α-quartz SiO2 [P3221], Ga on Si's site next to interstitial Cu, charge +1, spin 1/2, about C1 symmetry by DD-PBE0 on HSE06 geometries -> combined contribution of all copper atoms to the net spin magnetisation 0.84 electrons, combined contribution of all gallium atoms to the net spin magnetisation 0.00 electrons, combined contribution of all oxygen atoms to the net spin magnetisation 0.16 electrons, combined contribution of all silicon atoms to the net spin magnetisation 0.00 electrons
hexagonal La2O3 [P-3m1], Cu on La's site, charge -1, spin 1/2, about Cs symmetry by DD-PBE0 on HSE06 geometries -> combined contribution of all copper atoms to the net spin magnetisation 0.66 electrons, combined contribution of all lanthanum atoms to the net spin magnetisation 0.01 electrons, combined contribution of all oxygen atoms to the net spin magnetisation 0.34 electrons
monoclinic HfO2 [P21/c], Sc on Hf's site next to interstitial Cu, charge -1, spin 1/2, about C1 symmetry by HSE (remark: this charge is never the stable one) -> combined contribution of all copper atoms to the net spin magnetisation 0.26 electrons, combined contribution of all hafnium atoms to the net spin magnetisation 0.38 electrons, combined contribution of all oxygen atoms to the net spin magnetisation 0.35 electrons, combined contribution of all scandium atoms to the net spin magnetisation 0.01 electrons